NiSi (Pnma), Cu randomly substituted for Ni, c = 6.2/100 per lattice site, or 12% relative to Ni sites only, static ions, directional average by PBEsol + Kubo-Greenwood (remark: the extrapolation to zero broadening is over 20% unsure) => residual (zero-temperature) resistivity 8.8 μΩ-cm, ratio of residual resistivity ρ0 to defect content 1.4 μΩ cm per % of sites
added Al atom in a-GeSe, charge state +3, EF at midgap, averaged over the lowest-energy site of each cell by DD-PBE0 on r²SCAN geometries (remark: not checked against measurements; a learned potential made the glass) => solution energy relative to an isolated Al atom -3.50 eV
pristine α-Al2O3(0001), C atom (bonded to H, 2 C and Pt; one of 3 alike) of intact adsorbed Pt(MeCp)Me3, surface coverage 0.73 nm⁻² by r²SCAN ΔSCF on r²SCAN+rVV10 geometries (remark: not checked against measurements) => core-level C 1s binding-energy shift (relative to C bonded to H, 2 C and Pt in gaseous Pt(MeCp)Me3, a mean over 3 such atoms) -0.01 eV, initial-state part of the C 1s shift (relative to C bonded to H, 2 C and Pt in gaseous Pt(MeCp)Me3, a mean over 3 such atoms) 0.75 eV, final-state (screening) part of the C 1s shift (relative to C bonded to H, 2 C and Pt in gaseous Pt(MeCp)Me3, a mean over 3 such atoms) -0.76 eV
wurtzite AlN doped with Hf (6.25% of cation sites), charge-compensated by cation vacancies (2.08% of cation sites), uniform switching path through layered-hexagonal, (0001) film, ε_biax = +3%, one quasirandom Al44Hf3N48 cell by r²SCAN+rVV10 => average volume per cation in the transition-state structure 19.56 Å^3, c/a ratio at the transition state 1.337, calculated bandgap (at the transition state) 3.27 eV
gaseous BClI2, name: chlorodiiodoborane by binary-encounter-Bethe (BEB) theory on G0W0 levels//ωB97X-D3(BJ) (remark: this method missed its lab check) => maximum total electron-impact ionization cross section 15.9 Å²
coherent, periodic (110) multilayer of perovskite-phase SrTiO3 and SrZrO3, 2:2 cation layers per repeat, no external stress by r²SCAN+rVV10 (remark: not checked against measurements) => E − 0.5 E(perovskite SrTiO3) − 0.5 E(perovskite SrZrO3) 88.8 meV per formula unit
monoclinic HfO2 (P21/c), complex of C substituting for O and Lu substituting for Hf, charge +2, spin 1/2, on the O site with 3 Hf at a mean 2.08 Å, about C1 symmetry, nucleus: Lu with 6 O at 2.13 to 2.28 Å and 1 C at 2.65 Å, part of the defect, 2.65 Å from the atom with the most spin by HSE06 (remark: the isotropic part lacks core polarization) => ¹⁷⁵Lu hyperfine eigenvalue with the smallest magnitude -8.66 MHz, principal ¹⁷⁵Lu hyperfine value (middle in size) -12.2 MHz, principal ¹⁷⁵Lu hyperfine value (largest in size) -13.9 MHz
bixbyite In2O3 (Ia-3), interstitial N, net spin 2 μB at charge +1 and 1 μB at charge 0 by r²SCAN + one-dimensional multiphonon theory with HSE06 coupling (remark: the host also self-traps holes; such values missed their lab check badly, and real capture can be far faster) => direct MPE hole capture cross section at 300 K (initial charge 0) 2e-17 cm²